First-principles data

Within CCSD(T)//PBE0-D3(BJ), the gas-phase reaction SiH3(OEt) → SiH3 + OEt (remark: not checked against measurements) is found to have a bond dissociation enthalpy, ΔH_298 of 463.6 kJ/mol.
Within ωB97M(2)//PBE0-D3(BJ), the gas-phase reaction GaCl2(SH) → GaCl2 + SH (remark: not checked against measurements) is found to have a bond dissociation enthalpy, ΔH_298 of 339.9 kJ/mol.
Within ωB97M-V//PBE0-D3(BJ), the gas-phase reaction InCl2(NHtBu) → InCl2 + NHtBu (remark: not checked against measurements) is found to have a bond dissociation enthalpy, ΔH_298 of 267.7 kJ/mol, a Gibbs free energy change of the reaction at 298 K and 1 bar of 213 kJ/mol, a Gibbs free energy change of the reaction at 500 K and 1 bar of 173 kJ/mol and a Gibbs free energy change of the reaction at 700 K and 1 bar of 134 kJ/mol.
the gas-phase reaction GeCl3Br → GeCl3 + Br was studied in r2SCAN-D4//PBE0-D3(BJ), where its bond dissociation enthalpy, ΔH_298 equals 300.9 kJ/mol.
Within r2SCAN-D4//PBE0-D3(BJ), the gas-phase reaction Ga(iBu)3 → Ga(iBu)2 + iBu (remark: not checked against measurements) is found to have a bond dissociation enthalpy, ΔH_298 of 276.9 kJ/mol.
the gas-phase reaction SeMe(iBu) → SeMe + iBu was studied in CCSD(T)//PBE0-D3(BJ), where its bond dissociation enthalpy, ΔH_298 equals 262.4 kJ/mol.
Within CCSD(T)//PBE0-D3(BJ), the gas-phase reaction Si(NMe2)3(NC4H8) → Si(NMe2)3 + NC4H8 (NC4H8: pyrrolidino) (remark: not checked against measurements) is found to have a bond dissociation enthalpy, ΔH_298 of 412.7 kJ/mol.
the gas-phase reaction GaMe3(py) → GaMe3 + pyridine (py: pyridine) was studied in CCSD(T)//PBE0-D3(BJ), where its bond dissociation enthalpy, ΔH_298 equals 81.7 kJ/mol.
Within CCSD(T)//PBE0-D3(BJ), the gas-phase reaction TiBr(OMe)3 → TiBr(OMe)2 + OMe (remark: not checked against measurements) is found to have a bond dissociation enthalpy, ΔH_298 of 401.3 kJ/mol.
the gas-phase reaction TeF → Te + F was studied in PBE0-D3(BJ) (remark: spin-orbit coupling is treated only roughly), where its bond dissociation enthalpy, ΔH_298 equals 338.8 kJ/mol and its ΔS(298 K, 1 bar) for the reaction equals 100 J/(mol K).
the gas-phase reaction Mg(nPr)2 → Mg(nPr) + nPr was studied in ωB97M-V//PBE0-D3(BJ) (remark: not checked against measurements), where its bond dissociation enthalpy, ΔH_298 equals 245.0 kJ/mol, its Gibbs free energy change of the reaction at 298 K and 1 bar equals 189 kJ/mol, its Gibbs free energy change of the reaction at 500 K and 1 bar equals 149 kJ/mol and its Gibbs free energy change of the reaction at 700 K and 1 bar equals 108 kJ/mol.
Within ωB97M-V//PBE0-D3(BJ), the gas-phase reaction Ti(OMe)3(SMe) → Ti(OMe)3 + SMe (remark: not checked against measurements) is found to have a bond dissociation enthalpy, ΔH_298 of 264.3 kJ/mol, a Gibbs free energy change of the reaction at 298 K and 1 bar of 207 kJ/mol, a Gibbs free energy change of the reaction at 500 K and 1 bar of 165 kJ/mol and a Gibbs free energy change of the reaction at 700 K and 1 bar of 123 kJ/mol.
Within PBE0-D3(BJ), the gas-phase reaction BCl2(OMe) → BCl2 + OMe (remark: not checked against measurements) is found to have a bond dissociation enthalpy, ΔH_298 of 541.2 kJ/mol and a ΔS(298 K, 1 bar) for the reaction of 170 J/(mol K).
Within CCSD(T)//PBE0-D3(BJ), the gas-phase reaction Sc(allyl)3 → Sc(allyl)2 + allyl (remark: not checked against measurements; the program warned about an electronic state) is found to have a bond dissociation enthalpy, ΔH_298 of 304.0 kJ/mol.
Within PBE0-D3(BJ), the gas-phase reaction TiI(OMe)3 → Ti(OMe)3 + I is found to have a bond dissociation enthalpy, ΔH_298 of 274.6 kJ/mol and a ΔS(298 K, 1 bar) for the reaction of 171 J/(mol K).
Within PBE0-D3(BJ), the gas-phase reaction V(tBu)4 → V(tBu)3 + tBu is found to have a bond dissociation enthalpy, ΔH_298 of 127.8 kJ/mol and a ΔS(298 K, 1 bar) for the reaction of 238 J/(mol K).
the gas-phase reaction MoFCl4 → MoFCl3 + Cl was studied in CCSD(T)//PBE0-D3(BJ), where its bond dissociation enthalpy, ΔH_298 equals 196.2 kJ/mol.
the gas-phase reaction Ni(CO)3(NMe3) → Ni(CO)2(NMe3) + CO was studied in CCSD(T)//PBE0-D3(BJ) (remark: the program warned about an electronic state), where its bond dissociation enthalpy, ΔH_298 equals 120.6 kJ/mol.
the gas-phase reaction ReCl2 → ReCl + Cl was studied in ωB97M(2)//PBE0-D3(BJ) (remark: a ground state's spin is unsure), where its bond dissociation enthalpy, ΔH_298 equals 455.5 kJ/mol.
the gas-phase reaction Mo(NtBu)2(NMe2)2 → Mo(NtBu)2(NMe2) + NMe2 was studied in r2SCAN-D4//PBE0-D3(BJ) (remark: not checked against measurements), where its bond dissociation enthalpy, ΔH_298 equals 297.6 kJ/mol.
Within PBE0-D3(BJ), the gas-phase reaction TaCl2(OiPr)3 → TaCl2(OiPr)2 + OiPr (remark: not checked against measurements) is found to have a bond dissociation enthalpy, ΔH_298 of 414.2 kJ/mol and a ΔS(298 K, 1 bar) for the reaction of 204 J/(mol K).
the gas-phase reaction Ag(NH2) → Ag + NH2 was studied in PBE0-D3(BJ) (remark: not checked against measurements), where its bond dissociation enthalpy, ΔH_298 equals 170.3 kJ/mol and its ΔS(298 K, 1 bar) for the reaction equals 108 J/(mol K).
Within CCSD(T)//PBE0-D3(BJ), the gas-phase reaction RhCl → Rh + Cl (remark: not checked against measurements; spin-orbit coupling is treated only roughly; a ground state's spin is unsure; the program warned about an electronic state) is found to have a bond dissociation enthalpy, ΔH_298 of 381.6 kJ/mol.
Within CCSD(T)//PBE0-D3(BJ), the gas-phase reaction Be(NMe2)2 → Be(NMe2) + NMe2 (remark: not checked against measurements) is found to have a bond dissociation enthalpy, ΔH_298 of 429.7 kJ/mol.